Calculated properties

compound  space group  case  functional  remark  result
CaF2  Fm-3m  Re on Ca's site, with the pure elements as reservoirs  HSE06  a hybrid suits this metal reservoir poorly; not checked against measurements  formation energy with Fermi level at valence band top (charge 0) 11.09 eV; formation energy with Fermi level at valence band top (charge -1) 18.50 eV; formation energy with Fermi level at valence band top (charge -2) 26.15 eV; formation energy with Fermi level at valence band top (charge -3) 35.19 eV; formation energy with Fermi level at valence band top (charge -4) 44.61 eV
zinc-blende ZnS  -  P dopant on a Zn site (P_Zn), in the growth that favours it most, with chemical potentials relative to the elements of 0 eV for P and -1.58 eV for Zn  r2SCAN with HSE06 band edges  an unsure finite-size correction; not checked against measurements  formation energy with Fermi level at valence band top (charge +3) -0.67 eV; formation energy with Fermi level at valence band top (charge -3) 11.94 eV
ordered AlSb₀.₇₅As₀.₂₅  P4̄3m  N dopant on an As site (N_As), an ordered alloy, in the growth that favours it most, with chemical potentials relative to the elements of -2.87 eV for N and -0.74 eV for As  r2SCAN+rVV10 with HSE06 band edges  not checked against measurements  formation energy with Fermi level at valence band top (charge 0) 2.91 eV; formation energy with Fermi level in mid gap 2.91 eV
beta-Ga2O3  C2/m  C on O's site, on the 4i site with 3 Ga neighbours at a mean 1.87 Å, with the pure elements as reservoirs  HSE06  an unsure finite-size correction; not checked against measurements  formation energy with Fermi level at valence band top (charge +6) -4.70 eV
ordered In₀.₅Al₀.₅P  P4̄m2  As dopant on a P site (As_P), in the growth that favours it most, with chemical potentials relative to the elements of -0.02 eV for As and 0 eV for P  r2SCAN with HSE06 band edges  the defect may not keep this charge in a larger cell; not checked against measurements  formation energy with Fermi level at valence band top (charge +1) 0.57 eV
stibnite antimony(III) sulfide  Pnma  Ta dopant on a Sb site (Ta_Sb), on the 4c site with 5 S neighbours at a mean 2.70 Å, in the growth that favours it most, with chemical potentials relative to the elements of -2.56 eV for Ta and 0 eV for Sb  r2SCAN+rVV10 with HSE06 band edges  a lower state may be missing; not checked against measurements  formation energy with Fermi level at valence band top (charge +2) -1.02 eV; formation energy with Fermi level at valence band top (charge +1) 0.35 eV; formation energy with Fermi level at valence band top (charge 0) 1.79 eV; formation energy with Fermi level at valence band top (charge -1) 3.19 eV; formation energy with Fermi level at valence band top (charge -2) 4.87 eV; formation energy with Fermi level in mid gap 0.81 eV
gallium(III) antimonide-I  -  interstitial Fe (Feᵢ), in the growth that favours it most, with chemical potentials relative to the elements of -0.05 eV for Fe  r2SCAN+rVV10 with HSE06 band edges  an unsure finite-size correction; a lower state may be missing; not checked against measurements  formation energy with Fermi level at valence band top (charge +2) 2.15 eV; formation energy with Fermi level at valence band top (charge +1) 1.83 eV; formation energy with Fermi level at valence band top (charge 0) 2.54 eV; formation energy with Fermi level at valence band top (charge -1) 3.87 eV; formation energy with Fermi level at valence band top (charge -2) 5.21 eV; formation energy with Fermi level in mid gap 2.27 eV
tausonite (strontium titanium oxide)  -  Er dopant on a Ti site (Er_Ti), with chemical potentials relative to the elements of 0 eV for Er and 0 eV for Ti  r2SCAN with HSE06 band edges  the guest's 4f shell is frozen; not checked against measurements  formation energy with Fermi level at valence band top (charge +1) 2.83 eV; formation energy with Fermi level at valence band top (charge -1) 3.75 eV; formation energy with Fermi level in mid gap 2.09 eV
α-molybdic oxide  Pnma  interstitial W (Wᵢ), in the growth that favours it most, with chemical potentials relative to the elements of -4.62 eV for W  r2SCAN+rVV10 with HSE06 band edges  a lower state may be missing; an unsure finite-size correction; not checked against measurements  formation energy with Fermi level at valence band top (charge +6) -9.02 eV; formation energy with Fermi level at valence band top (charge +5) -7.71 eV; formation energy with Fermi level in mid gap 0.41 eV
aluminium antimonide  F4̄3m  Pd dopant on an Al site (Pd_Al), with the pure elements as reservoirs  HSE06  a hybrid suits this metal reservoir poorly; not checked against measurements  formation energy with Fermi level at valence band top (charge -3) 4.96 eV
MgZnO2  Pmc21  Ag on Mg's site, an ordered alloy, in the growth that favours it most, with chemical potentials relative to the elements of 0 eV for Ag and -4.85 eV for Mg  r2SCAN with HSE06 band edges  the host itself is unstable; the chemical potentials are unsure; not checked against measurements  formation energy with Fermi level at valence band top (charge +1) 0.81 eV; formation energy with Fermi level at valence band top (charge 0) 1.89 eV; formation energy with Fermi level at valence band top (charge -1) 3.87 eV; formation energy with Fermi level in mid gap 1.89 eV
B-niobia  -  Au dopant on a Nb site (Au_Nb), in the growth that favours it most, with chemical potentials relative to the elements of 0 eV for Au and -7.36 eV for Nb  r2SCAN with HSE06 band edges  not checked against measurements  formation energy with Fermi level at valence band top (charge +4) 0.29 eV; formation energy with Fermi level at valence band top (charge +3) 0.87 eV; formation energy with Fermi level at valence band top (charge +2) 2.13 eV; formation energy with Fermi level at valence band top (charge +1) 3.29 eV; formation energy with Fermi level at valence band top (charge 0) 4.43 eV; formation energy with Fermi level at valence band top (charge -1) 6.69 eV
ZrSiO4  I41/amd  Ga on Si's site, in the growth that favours it most, with chemical potentials relative to the elements of -3.57 eV for Ga and -7.11 eV for Si  r2SCAN with HSE06 band edges + a polaron self-interaction correction  not checked against measurements  formation energy with Fermi level at valence band top (charge 0) 2.59 eV
B1 lead(II) selenide  -  La dopant on a Pb site (La_Pb), in the growth that favours it most, with chemical potentials relative to the elements of -3.87 eV for La and 0 eV for Pb  r2SCAN+rVV10 with HSE06 band edges + a hydrogenic model with r2SCAN's band mass  not checked against measurements  formation energy with Fermi level at valence band top (charge 0) 0.19 eV
C-type dysprosium(III) oxide  -  Br dopant on an O site (Br_O), in the growth that favours it most, with chemical potentials relative to the elements of -3.24 eV for Br and -6.32 eV for O  r2SCAN with HSE06 band edges  not converged with the cell's size; the guest's 4f shell is frozen; not checked against measurements  formation energy with Fermi level at valence band top (charge +1) -1.82 eV; formation energy with Fermi level at valence band top (charge -1) 8.37 eV; formation energy with Fermi level in mid gap 0.91 eV
hexagonal lanthanum(III) oxide  P3̄m1  interstitial Co (Coᵢ), with the pure elements as reservoirs  HSE06  a lower state may be missing; an unsure finite-size correction; a hybrid suits this metal reservoir poorly; not checked against measurements  formation energy with Fermi level at valence band top (charge +5) -4.70 eV